First-principles data

* (100) AuCa6Zn5 surface (Cmmm, no. 65), d_slab = 7.7 Å: r2SCAN meta-GGA density of states within about 0.2 eV of the Fermi level 0.776 states/eV per atom
* Ca2Bi2Se5 (P-3m1), Mg substituting for Bi, 1 in 8: N12-SX computed widest gap near the Fermi level 1.478 eV, computed gap between filled and empty levels 0.000 eV
* CrNb3 (Fm-3m, no. 225), neutral Cr-site vacancy, 32-site supercell, μ_Nb at the Nb-rich limit: HSE06 hybrid DFT (remark: doubtful: it includes the strain energy of another functional's geometry) formation energy 3.44 eV
* BaLa3, (11-20)-oriented film, ca. 11 Å thick: HSE06 hybrid DFT density of states within about 0.2 eV of the Fermi level 1.341 states/eV per atom
* Br4I2PdRb2 (I4/mmm, no. 139), neutral Br-site vacancy, supercell size: 36 atoms: AM05 computed gap between filled and empty levels 0.179 eV
* AlCuSc2 (P4/mmm, no. 123), neutral Sc-site vacancy, 32-atom simulation cell, with respect to the elemental phases: MACE-MPA-0 (machine-learned potential) formation energy 1.82 eV
* (110) InPd2Zr3 surface (P4/mmm, no. 123), d_slab = 8.9 Å: r2SCAN+rVV10 density of states within about 0.2 eV of the Fermi level 0.997 states/eV per atom
* SrCaNF (R3m): PET-MAD-S 1.6 (machine-learned potential) shear modulus (Hill average) 42.31 GPa, Young's modulus (Hill average) 103.6 GPa, elastic constant C11 131.3 GPa, elastic constant C12 35.06 GPa, elastic constant C13 33.72 GPa, elastic constant C33 101.1 GPa
* (010) Ca2O4V surface (Pbam, no. 55), d_slab = 4.6 Å: r2SCAN meta-GGA magnetic moment 0.14 μB/atom
* diindium pentatelluride(I) (Cc, no. 9): PET-OMat-S+D3(BJ) (machine-learned potential) formation energy -0.20 eV/atom [expt.: In2Te5 (phase not stated): formation enthalpy = -175.3 kJ/mol (298.15 K)]
* Mn3PtS8 (R-3m, no. 166), two-dimensional (2D) nanosheet, layer count 2: rVV10 magnetic moment 0.75 μB/atom
* YRh2Bi2 (Pmmn): HSE06 hybrid DFT density of states within about 0.2 eV of the Fermi level 0.443 states/eV per atom
* (100) CaCu2GeS4 surface (I-42m, no. 121), d_slab = 11.6 Å: HSE06 hybrid DFT computed smallest direct gap 2.393 eV
* Ga2SeTe (C2/m, no. 12): r2SCAN+rVV10 hole mass (harmonic mean over directions) 0.300 m_e
* (100) GaI5Rb4 surface (I4, no. 79), d_slab = 5.6 Å: DFT (PBEsol) ionization potential 5.01 eV
* C2Ge2Nb3Ti (P3m1, no. 156), neutral interstitial C, 32-atom simulation cell, with respect to the elemental phases: DFT (PBEsol) formation energy 1.45 eV